| Compound | Space group | Case | Theory | net magnetic moment μ [μ_B/atom] |
|---|---|---|---|---|
| TiVTe4 | P2/m, #10 | two-dimensional (2D) nanosheet, 2L | PBE+D3(BJ) | 0.2 |